Calculated properties

optB88-vdW//r2SCAN+rVV10 run on methylated a-SiO₂ (SiOCH model) with 2.8 Si-CH₃ and 1.4 OH per nm², inhibitor layer of trimethoxy(phenyl)silane (bound by SiPh(OMe)3 + H* → SiC8H11O2* + CH4O), cell footprint 1.45 nm² (remark: r2SCAN+rVV10 missed its lab check on layers' densities and losses; another form might fill its gaps; one patch of a glass that a learned potential made; the slab may have a lower form; this layer may not form) finished: θ_sat, until sites run out or further molecules gain over 0.5 eV less than the first = 0.7 molecules per nm²
ωB97M-V//r2SCAN+rVV10 run on a-HfO₂ slab with 6.7 surface OH per nm², inhibitor layer of phenylphosphonic acid (bound by PhPO3H2 + OH* → PC6H5O3* + H* + H2O), cell footprint 1.19 nm² (remark: r2SCAN+rVV10 missed its lab check on layers' densities and losses; one patch of a glass that a learned potential made; the first product reacted further) finished: θ_sat, until sites run out or further molecules gain over 1.0 eV less than the first = 3.3 molecules per nm²
rev-vdW-DF2//r2SCAN+rVV10 run on clean Cu(111) surface, inhibitor layer of bis(dimethylamino)dimethylsilane (bound by SiMe2(NMe2)2 → SiC6H17N2* + ½ H2), cell footprint 1.48 nm² (remark: r2SCAN+rVV10 missed its lab check on layers' densities and losses; the full layer is unfavourable at 200 °C and 100 Pa; this layer may not form) finished: θ_sat, until sites run out or further molecules gain over 0.5 eV less than the first = 2.7 molecules per nm²
rev-vdW-DF2//r2SCAN+rVV10 run on bare CoSi₂(111) slab with a Si-Co-Si top trilayer, inhibitor layer of (dimethylamino)trimethylsilane (bound by SiMe3(NMe2) → SiC5H14N* + H*), cell footprint 1.10 nm² (remark: r2SCAN+rVV10 missed its lab check on layers' densities and losses) finished: θ_sat, until sites run out or further molecules gain over 0.6 eV less than the first = 2.7 molecules per nm²
HSE06-D3(BJ)//r2SCAN+rVV10 run on amorphous TiO2 with 4.1 OH per nm², inhibitor layer of pyridine (bound by pyridine + H* → C5H6N*), 1.46 nm² cell (remark: r2SCAN+rVV10 missed its lab check on layers' densities and losses; one more molecule would fit; one patch of a glass that a learned potential made) finished: θ_sat, until sites run out or further molecules gain over 0.5 eV less than the first = 1.4 molecules per nm²
HSE06-D3(BJ)//r2SCAN+rVV10 run on amorphous Si₃N₄ surface with 4.3 NH₂ nm⁻² and 4.3 NH nm⁻², inhibitor layer of pinacolborane (bound by HBpin + H* → BC6H12O2* + H2), cell footprint 1.16 nm² (remark: r2SCAN+rVV10 missed its lab check on layers' densities and losses; one patch of a glass that a learned potential made; the slab has a lower form) finished: θ_sat, until sites run out or further molecules gain over 0.5 eV less than the first = 1.7 molecules per nm²
optB88-vdW//r2SCAN+rVV10 run on clean Mo(110) surface, inhibitor layer of diethyl sulfide (bound by Et2S → C2H5S* + C2H5*), cell footprint 1.54 nm² (remark: r2SCAN+rVV10 missed its lab check on layers' densities and losses) finished: θ_sat, until sites run out or further molecules gain over 2.1 eV less than the first = 2.6 molecules per nm²
rev-vdW-DF2//r2SCAN+rVV10 run on hydroxylated m-ZrO₂(-111) with 4.5 bridging OH/nm², inhibitor layer of butanal (bound by butanal + H* → C4H9O*), cell footprint 1.33 nm² (remark: r2SCAN+rVV10 missed its lab check on layers' densities and losses) finished: θ_sat, until sites run out or further molecules gain over 0.5 eV less than the first = 3.0 molecules per nm²
optB88-vdW//r2SCAN+rVV10 run on amorphous Al2O3 with 7.2 OH per nm², inhibitor layer of acetylacetone (enol) (bound by Hacac + OH* → C5H7O2* + H2O), 1.11 nm² cell (remark: r2SCAN+rVV10 missed its lab check on layers' densities and losses; one patch of a glass that a learned potential made; the slab has a lower form) finished: θ_sat, until sites run out or further molecules gain over 0.8 eV less than the first = 3.6 molecules per nm²
optB88-vdW//r2SCAN+rVV10 run on bare Pt(111), inhibitor layer of butanal (bound by butanal → C4H7O* + ½ H2), 1.67 nm² cell (remark: r2SCAN+rVV10 missed its lab check on layers' densities and losses) finished: θ_sat, until sites run out or further molecules gain over 0.9 eV less than the first = 5.4 molecules per nm²
r2SCAN+rVV10 run on clean W(110) surface, inhibitor layer of methoxytrimethylsilane (bound by SiMe3(OMe) → SiC4H11O* + ½ H2), cell footprint 1.48 nm² (remark: this method missed its lab check on layers' densities and losses; a molecule has in effect broken) finished: θ_sat, until sites run out or further molecules gain over 0.9 eV less than the first = 2.7 molecules per nm²
r2SCAN+rVV10 run on clean Ru(0001) surface, inhibitor layer of 2,2,6,6-tetramethyl-3,5-heptanedione (enol) (bound by Hthd → C11H19O2* + ½ H2), cell footprint 1.57 nm² (remark: this method missed its lab check on layers' densities and losses) finished: θ_sat, until sites run out or further molecules gain over 2.0 eV less than the first = 1.9 molecules per nm²
rev-vdW-DF2//r2SCAN+rVV10 run on clean (100)-oriented TiN surface, inhibitor layer of trimethoxy(phenyl)silane (bound by SiPh(OMe)3 → SiC8H11O2* + CH3O*), cell footprint 1.78 nm² (remark: r2SCAN+rVV10 missed its lab check on layers' densities and losses; the full layer's count is a toss-up) finished: θ_sat, until sites run out or further molecules gain over 0.5 eV less than the first = 1.7 molecules per nm²
r2SCAN+rVV10 run on clean (110)-oriented RuO₂ surface, inhibitor layer of aniline (bound by aniline → C6H6N* + H*), cell footprint 1.18 nm² (remark: this method missed its lab check on layers' densities and losses; another form of the layer is likelier) finished: θ_sat, until sites run out or further molecules gain over 0.6 eV less than the first = 1.7 molecules per nm²
rev-vdW-DF2//r2SCAN+rVV10 run on amorphous WO3 with 4.1 OH per nm² (a model of tungsten's native oxide), inhibitor layer of butylphosphonic acid (bound by BuPO3H2 + OH* → PC4H10O3* + H2O), 1.46 nm² cell (remark: r2SCAN+rVV10 missed its lab check on layers' densities and losses; one more molecule would fit; one patch of a glass that a learned potential made) finished: θ_sat, until sites run out or further molecules gain over 0.6 eV less than the first = 1.4 molecules per nm²
r2SCAN+rVV10 run on amorphous MoO₃ slab with a surface OH density of 4.1 per nm², modeling the native oxide on molybdenum, inhibitor layer of trimethoxy(propyl)silane (bound by Si(nPr)(OMe)3 → SiC5H13O2* + CH3O*), cell footprint 1.46 nm² (remark: this method missed its lab check on layers' densities and losses; not fully relaxed; one patch of a glass that a learned potential made; the reference surface relaxed to a lower form) finished: θ_sat, until sites run out or further molecules gain over 0.5 eV less than the first = 1.4 molecules per nm²